Simulation summary

Compound, Space group, Case, Theory, Remark, Result
amorphous InGaZnO4, -, "O atom (neighbours Ga at 1.83 Å (which has 4 O), Zn at 2.07 Å (4 O), In at 2.18 Å (5 O); H at 2.06 Å; 2.06 Å from the defect) at interstitial H (charge 0; as H on metal; nearest metals Zn at 2.0 Å, Ga at 2.5 Å, Zn at 2.6 Å, Ga at 2.8 Å and Ga at 3.2 Å)", r2SCAN, a learned potential made the glass; the structure isn't a minimum in HSE06; this form is never the stable one in HSE06, ¹⁷O a_iso -95.0 MHz; ¹⁷O HFC tensor principal value of least magnitude -70.0 MHz; intermediate-magnitude principal value of the ¹⁷O hyperfine tensor -71.0 MHz; ¹⁷O hyperfine principal value (largest in magnitude) -143 MHz
"vacancy-compensated Zn-doped wurtzite AlN (Zn on 12.5% of cation sites, vacancies on 4.17% of N sites)", -, "0 GPa, Al42Zn6N46 quasirandom supercell, single configuration", PBEsol, -, static dielectric constant perpendicular to c at fixed strain 8.50; static dielectric constant along c at fixed strain 10.30
CuAl2, I4/mcm, "free-standing 1.48 nm diameter [100] nanowire, 72 atoms per repeat, as Al48Cu24, 300 K, current along the wire", PBEsol on rescaled r2SCAN geometries, not checked against measurements; partly reconstructed from the ideal cut; the k-mesh may miscount a channel, ballistic-limit conductance (chemical potential shift Δμ = -0.2 eV) 11.6 G₀; ballistic-limit conductance (chemical potential shift Δμ = -0.1 eV) 12.2 G₀; ballistic-limit conductance (chemical potential shift Δμ = +0.1 eV) 11.3 G₀; ballistic-limit conductance (chemical potential shift Δμ = +0.2 eV) 10.6 G₀
densified amorphous SiO2, -, "one He atom, at one cell's lowest site, centred 3.01 Å from the nearest atom of the undisturbed glass, closest contact He to O 3.01 Å", r2SCAN+rVV10, not checked against measurements; the glass is a bond-switching model, energy of solution from the gas phase (negative if energetically favourable) -0.05 eV; vibrational zero-point contribution to the solution energy E_sol 0.02 eV
"Co_3/Si(100)-(2×1) with each dimer capped by one NH2 and one H, all NH2 groups lying along one side of the row", -, "putative ground state, reactive adsorption included", rev-vdW-DF2, "the same calculation in r2SCAN+rVV10 missed its lab check; may include a change of the surface itself; an atom lies within the surface; it reacts with the surface, and a lower structure may well be missing", "E/atom above the bulk metal 0.91 eV; average binding energy per atom of the supported cluster, free-atom reference (positive = bound) 4.26 eV"
clean (-111) face of HfO2 in the monoclinic phase, -, "surface O atom (bonded to Hf, and to Hf of the adsorbate; 0.4 Å above the adsorbate-free surface's top heavy atom) beside the adsorbed product of the step HfCl3* → HfCl2* + Cl* (earlier: HfCl4 dissociates at its bond to Cl), adsorption density 0.76 nm⁻²", HSE06 ΔSCF on r2SCAN+rVV10 geometries, "its lab check passed, but had no case like this; the product may have lower forms", "O 1s core ionization energy (relative to the vacuum level of the surface with no adsorbate, calibrated using one experimental peak) 534.93 eV; O 1s binding energy shift relative to the substrate peak -0.55 eV"
borophosphosilicate glass with three B and two P to 14 Si (modelled as Si28B6P4O75), -, "reaction Si-O + NH3 → Si-NH2 + H-O of one molecule with one Si-O bond, at one 1.63 Å bond picked for a low transition state, with the attacked Si bonded to 4 O, and the leaving O to 1 P and 1 Si at an angle of 151° to the bond", transition-state theory on r2SCAN+rVV10, "not checked against measurements; the glass is a bond-switching model; rough, as the saddle's unstable mode wasn't resolved; no tunnelling or back reaction", "log₁₀(k_0/s⁻¹) at 900 °C, with the zero-point term absorbed into the prefactor k_0 12.8"
gas-phase dissociative ionization e⁻ + Al(iBu)Cl2 → AlCl2 + iBu⁺ (rearranged) + 2 e⁻, -, -, B2GP-PLYP-D3(BJ)//ωB97X-D3(BJ), not checked against measurements, reaction threshold energy from thermochemistry at 0 K 9.82 eV
H2O(a) → OH(a) + H(a) on the Rh(111) facet, -, -, rev-vdW-DF2, this method missed its lab check, barrier height from the adsorbed reactant to the transition state 0.92 eV; transition-state energy referenced to the vapour-phase reactant 0.41 eV
gaseous GeH2(NMe2), -, name: (dimethylamido)dihydridogermanium, binary-encounter-Bethe (BEB) theory on Hartree-Fock orbitals with an ωB97M-V threshold, not checked against measurements, peak electron-impact TICS 12.0 Å²; E(σ_max) for electron-impact ionization 69 eV
gaseous SnMe3(NSi2H6), -, name: (disilylamido)trimethyltin, ωB97M-V//ωB97X-D3(BJ), the ion is at best metastable, Sn 5p component of the MO hosting the attached electron after geometry relaxation of the anion 37 %; Sn 5s component of the MO hosting the attached electron after geometry relaxation of the anion 19 %; C 2p component of the MO hosting the attached electron after geometry relaxation of the anion 14 %; N 2p component of the MO hosting the attached electron after geometry relaxation of the anion 9 %; H 1s component of the MO hosting the attached electron after geometry relaxation of the anion 5 %; weight of the relaxed anion's excess-electron orbital outside the span of the occupied free-atom shells 5 %
amorphous oxide with a metal composition of In:Ga:Zn = 1:2:1, -, "O atom (bonded to 3 Ga at 1.84 to 1.88 Å), melt-quench model no. 4, without defects", r2SCAN with semicore states, such values missed their lab check; a learned potential made the glass, C_Q(¹⁷O) 5.79 MHz
Pca21-phase Hf0.5Zr0.5O2 doped with 3.12% Gd and 3.12% Sc (cation-site basis) and containing 1.56% compensating O vacancies (O-site basis), -, "zero pressure, single Hf15Zr15GdScO63 SQS realization, uniform (no nucleation or domain walls) switching through the tetragonal phase", HSE06 on r2SCAN+rVV10 geometries, 4f levels left out, calculated energy band gap (at the transition state) 5.36 eV
gas-phase dissociation Co(MeCp)(CO)2⁺ → Co(CO)2⁺ + MeCp, -, -, ωB97M-V//ωB97X-D3(BJ), not checked against measurements; the double hybrid and the other functionals disagree, reaction energy for dissociation at 0 K 3.24 eV
Ti at the symmetric [1-210] tilt grain boundary with (10-12) boundary plane in hcp Ru, -, solute coverage of one atom per 0.69 nm², r2SCAN, only its sign was checked against measurements, "Rice-Wang embrittlement energy per solute atom, signed negative for embrittlers and positive for cohesion enhancers, solute not redistributed after cleavage -0.07 eV; areal change in separation energy caused by the solute, with no solute rearrangement to other sites on the fracture surface -0.02 J/m^2"
zinc-blende GaSb, F-43m, interstitial Si, r2SCAN+rVV10 with HSE06 band edges, a lower state may be missing, most positive thermodynamically stable charge state 2 e